Calculated properties

* Al, migration of the oxygen interstitial, path: the lowest for long-range travel: r2SCAN diffusion barrier 1.24 eV
* zinc-blende SiGe in F-43m, S migration by the interstitial mechanism, an ordered alloy, path: the lowest for long-range travel, charge 0: PBEsol (remark: not checked against measurements) diffusion barrier 1.35 eV